HSE06 on r²SCAN geometries gives an O atom (bonded to 1 In and 2 Ga; 3.35 Å from the defect) at interstitial H (charge -1; as a hydroxyl; nearest metals Zn at 2.3 Å, Ga at 2.3 Å, Ga at 2.5 Å, Ga at 2.6 Å and Zn at 2.9 Å) in InGaZnO₄ with an amorphous structure (remark: such values missed their lab check; a learned potential made the glass; it may ionize in a larger cell; metals trap two of the electrons, and in HSE06 such forms are almost never as stable as charge +1) a quadrupole coupling C_Q of ¹⁷O of 6.39 MHz. LAK on r²SCAN geometries predicts that an O atom (bonded to 2 In and 2 Zn; 2.74 Å from the defect) at interstitial H (charge -1; as H on metal; nearest metals Zn at 1.6 Å, Zn at 1.7 Å, In at 2.9 Å, In at 3.1 Å and Zn at 3.3 Å) in amorphous mixed oxide of indium, gallium and zinc in the atomic proportions 2:1:3 (remark: such values missed their lab check; a learned potential made the glass; usually not the lowest form at this charge) has a quadrupole coupling C_Q of ¹⁷O of 2.15 MHz. HSE06 on r²SCAN geometries gives an O atom (bonded to 2 In and 1 Ga; 2.61 Å from the defect) at an O vacancy holding one H (charge +1; as H on metal; the missing O was bonded to 3 In and 1 Ga; nearest metals In at 2.0 Å, In at 2.2 Å, In at 2.3 Å, Ga at 2.8 Å and Zn at 3.2 Å) in amorphous In-Ga-Zn oxide (In:Ga:Zn = 3:1:2) (remark: such values missed their lab check; a learned potential made the glass) a quadrupole coupling C_Q of ¹⁷O of 4.93 MHz. HSE06 on r²SCAN geometries gives an O atom (neighbours Ga at 1.94 Å (which has 3 O), In at 2.21 Å (6 O), In at 2.29 Å (6 O), In at 2.30 Å (6 O); 2.97 Å from the defect) at an O vacancy holding one H (charge +1; as H on metal; the missing O was bonded to 1 In and 2 Ga; nearest metals Ga at 2.1 Å, Ga at 2.4 Å, In at 2.7 Å, Zn at 3.2 Å and Zn at 3.2 Å) in amorphous In-Ga-Zn oxide (In:Ga:Zn = 2:1:2) (remark: such values missed their lab check; a learned potential made the glass; the sign means little, as η is near 1) a quadrupole coupling C_Q of ¹⁷O of 2.32 MHz and a field-gradient asymmetry η of 0.94.